DFT results

We ran DFT-PBEsol on the (010) surface plane of Co1 Fe3 Ni1 Pd1 in Amm2 (7.3 Å slab) and found that its surface energy is 2.5 J m-2.
When the (112̄0) surface plane of ordered Ga₀.₅Al₀.₅N in P3m1 (7.9 Å slab) is calculated with DFT-PBEsol, the surface energy is 2.1 J m-2.
We ran PET-OMat-S (machine-learned potential) on the (101) surface of FeMn in P4/mmm (15.8 Å film) and found that its surface energy is 2.5 J m-2.
We ran PET-OMat-S (machine-learned potential) on the (112̄0) surface plane of Mo1 O6 Sn1 Sr1 in P312 (8.0 Å slab) and found that its surface energy is 0.8 J m-2.
When the (110) surface plane of Al1 Ga1 N4 Sc2 in P4/mmm (10.8 Å slab) is calculated with DFT-PBE (remark: doubtful: it includes the strain energy of another functional's geometry), the surface energy is 0.8 J m-2.
We ran WC on the (001) surface of W2MoSi6 in C222 (6.6 Å film) (remark: doubtful: it includes the strain energy of another functional's geometry) and found that its surface energy is 2.3 J m-2.
When the (001) surface plane of C11b CuZr₂ (22.1 Å slab) is calculated with DFT (LDA) (remark: doubtful: it includes the strain energy of another functional's geometry), the surface energy is 2.4 J m-2.
When the (112̄0) surface plane of alpha-germanium telluride in R3m (16.6 Å slab) is calculated with DFT-PBEsol, the surface energy is 0.4 J m-2.
We ran DFT (LDA) on the (100) surface of MnP-type IrSi in Pnma (11.1 Å film) (remark: doubtful: it includes the strain energy of another functional's geometry) and found that its surface energy is 3.1 J m-2.
We ran vdW-DF2 on the (111) surface plane of Bi3 La1 in Pm3̄m (8.7 Å slab) and found that its surface energy is 0.4 J m-2.
We ran PBEsol+U on the (100) surface plane of cesium chromium trichloride in C2/m (6.2 Å slab) (remark: not the ground state; doubtful: it includes the strain energy of another functional's geometry) and found that its surface energy is 0.1 J m-2.
When the (010) surface plane of orthorhombic zirconium ruthenium phosphide (7.7 Å slab) is calculated with DFT-r2SCAN (remark: doubtful: it includes the strain energy of another functional's geometry), the surface energy is 2.4 J m-2.
When the (0001) surface plane of Co3 Ir1 in P6₃/mmc (6.2 Å slab) is calculated with DFT-PBE, the surface energy is 2.1 J m-2.
We ran CHGNet 0.3.0 (machine-learned potential) on the (101̄0) surface plane of hcp yttrium in P6₃/mmc (9.3 Å slab) and found that its surface energy is 0.6 J m-2.
We ran DFT-r2SCAN on the (110) surface plane of silicon diselenide in I4̄2d (8.0 Å slab) (remark: doubtful: it includes the strain energy of another functional's geometry) and found that its surface energy is 0.5 J m-2.
We ran PET-OMAD-S (machine-learned potential) on the (11-20) surface of BaAgAs in P63/mmc (6.8 Å film) and found that its surface energy is 0.8 J m-2.